hexagonal TaMoPt2Se8 (P-6m2, no. 187), -1.6% uniaxial strain along [1-100]
functional: rev-vdW-DF2
DOS within ~0.4 eV of EF: 0.541 states/eV per atom
strain energy per atom: 1.844 meV/atom
σ_uniaxial (tensile > 0): -1.726 GPa

trigonal Ti4SSe6Te (P3m1, no. 156)
functional: PBE+D3(BJ)
DOS within ~0.4 eV of EF: 0.373 states/eV per atom

tetragonal ZrNbCN (P4mm, no. 99), +3% biaxial strain in the (001) plane
functional: DFT (PBE)
DOS within ~0.4 eV of EF: 0.410 states/eV per atom
strain energy per atom: 38.93 meV/atom
average in-plane normal stress (+ tensile, − compressive): 16.40 GPa

tetragonal RuCoPd2Si8 (P4mm, no. 99), -1.5% biaxial strain in the (001) plane
functional: WC
DOS within ~0.4 eV of EF: 0.301 states/eV per atom

monoclinic ordered TiSi0.875Ge0.125 (P2/m, no. 10), +2.4% uniaxial strain along [100], other dimensions held
functional: DFT (PBE)
DOS within ~0.4 eV of EF: 0.644 states/eV per atom
σ_uniaxial (tensile > 0): 3.366 GPa

orthorhombic WTi2VO8 (Pmmm, no. 47)
functional: DFT (PBE)
DOS within ~0.4 eV of EF: 0.490 states/eV per atom
spin polarization near EF: 54.29 %

rhombohedral Ti4Co7Ge3Si3 (R3m, no. 160)
functional: r2SCAN meta-GGA
remark: doubtful: the average over energy may be far from the value at the Fermi level itself, and can even change the other way
DOS within ~0.4 eV of EF: 0.717 states/eV per atom

Mo5B2Si (I4/mcm)
functional: DFT (PBE)
DOS within ~0.4 eV of EF: 0.630 states/eV per atom

orthorhombic Cu3ZnF8 (Cmmm, no. 65)
functional: DFT (PBE)
DOS within ~0.4 eV of EF: 0.426 states/eV per atom
spin polarization near EF: -86.56 %
maximum site-projected spin moment: 0.719 Bohr magnetons

LuCo4B (P6/mmm), spins ferromagnetic
functional: r2SCAN+rVV10
DOS within ~0.4 eV of EF: 0.870 states/eV per atom
spin polarization near EF: -61.39 %
maximum site-projected spin moment: 1.838 Bohr magnetons

ferberite (FeWO4), no spin
functional: DFT (PBEsol)
remark: doubtful
DOS within ~0.4 eV of EF: 0.649 states/eV per atom

hexagonal ordered Sn1.5Ge0.5C (P63mc, no. 186), -2.25% biaxial strain in the (0001) plane, other dimensions held
functional: optB88-vdW
DOS within ~0.4 eV of EF: 0.226 states/eV per atom

rhombohedral Pt4Bi7Sb (R3, no. 146)
functional: DFT (PBE)
DOS within ~0.4 eV of EF: 0.388 states/eV per atom

orthorhombic FeNiSSe (Pmm2, no. 25)
functional: rev-vdW-DF2
DOS within ~0.4 eV of EF: 0.739 states/eV per atom
maximum site-projected spin moment: 1.931 Bohr magnetons

monoclinic TaNb7C4N4 (C2, no. 5)
functional: DFT (PBEsol)
DOS within ~0.4 eV of EF: 0.518 states/eV per atom

orthorhombic ZrTa2C3 (Immm, no. 71)
functional: revPBE
DOS within ~0.4 eV of EF: 0.288 states/eV per atom

orthorhombic Ta5MoC6 (Cmmm, no. 65)
functional: WC
DOS within ~0.4 eV of EF: 0.358 states/eV per atom

TaWMo2N2 (P21/m), +3% uniaxial strain along [100]
functional: r2SCAN meta-GGA
DOS within ~0.4 eV of EF: 0.314 states/eV per atom

trigonal Mo7RuN8 (P-3m1, no. 164), -1.5% biaxial strain in the (0001) plane, other dimensions held
functional: DFT (PBEsol)
DOS within ~0.4 eV of EF: 0.457 states/eV per atom
strain energy per atom: 12.89 meV/atom
average in-plane normal stress (+ tensile, − compressive): -13.85 GPa

PdAu4Cu3Sn4 (C2/m), +1.6% uniaxial strain along [010]
functional: DFT-LDA
DOS within ~0.4 eV of EF: 0.317 states/eV per atom
strain energy per atom: 1.744 meV/atom
σ_uniaxial (tensile > 0): 1.866 GPa

orthorhombic FeCo5Pt6 (Cmmm, no. 65), +1.5% biaxial strain in the (001) plane
functional: DFT (PBE)
DOS within ~0.4 eV of EF: 1.136 states/eV per atom
spin polarization near EF: -59.88 %
maximum site-projected spin moment: 3.005 Bohr magnetons
strain energy per atom: 7.661 meV/atom
average in-plane normal stress (+ tensile, − compressive): 6.114 GPa

hexagonal TaNbCN (P-6, no. 174), -2% uniaxial strain along [0001]
functional: r2SCAN meta-GGA
DOS within ~0.4 eV of EF: 0.358 states/eV per atom

monoclinic Au2CuSn3 (C2/m, no. 12), -3.6% biaxial strain in the (100) plane
functional: SCAN
DOS within ~0.4 eV of EF: 0.343 states/eV per atom

monoclinic InVSe4 (P21/c, no. 14), spins ferromagnetic
functional: DFT (PBEsol)
DOS within ~0.4 eV of EF: 0.525 states/eV per atom
spin polarization near EF: 13.22 %
maximum site-projected spin moment: 1.436 Bohr magnetons